cubic strontium titanium trioxide; DFT-PBEsol; lattice constant a: 3.891 Å; density: 5.172 g/cm³; mean distance to the nearest neighbour: 2.107 Å; shortest distance from O to its first shell of neighbours: 1.946 Å; longest distance from O to its first shell of neighbours: 1.946 Å [expt.: a = 3.9 Å (cubic), density 5.12 g/cm³ (perovskite, from unit-cell volume)]